DFT results

| Formula | Space group | System | Functional | Theoretical E_gap [eV] |
|---|---|---|---|---|
| IrPtO4 | P-3m1 | under biaxial strain of +1.6% in the (0001) plane | LDA | 0.00 |